{"compound": "HfMoN2", "space_group": "P-3m1, #164", "system": "+0.75% uniaxial strain parallel to [1-100]", "method": "PBEsol", "volume per atom [Å³/atom]": 10.7}
{"compound": "Ag3Cu2NiSn2", "space_group": "R3m, #160", "system": "at p = 12 GPa", "method": "SevenNet-l3i5 (machine-learned potential)", "volume per atom [Å³/atom]": 15.3}
{"compound": "Cu2ZnGeTe4", "space_group": "I-42m, #121", "system": "under biaxial strain of +0.8% in the (001) plane", "method": "PET-OMat-S (machine-learned potential)", "volume per atom [Å³/atom]": 28.2}
{"compound": "KBaHfNbO6", "space_group": "F-43m, #216", "method": "r2SCAN", "volume per atom [Å³/atom]": 13.6}